InGaZnO4 in the amorphous phase, H atom (of a hydroxyl; nearest O at 0.980 and 2.10 Å; its O has Zn at 1.98 Å (which has 4 O), In at 2.20 Å (6 O), In at 2.46 Å (6 O)) at interstitial H (charge +1; as a hydroxyl; nearest metals Zn at 2.4 Å, In at 2.7 Å, In at 2.9 Å, Zn at 2.9 Å and In at 2.9 Å) / HSE06 on r2SCAN geometries (remark: such values missed their lab check, which had only other elements; a learned potential made the glass; includes a lasting rearrangement of the glass) / quadrupole coupling C_Q of ²H 0.254 MHz / field-gradient asymmetry η 0.02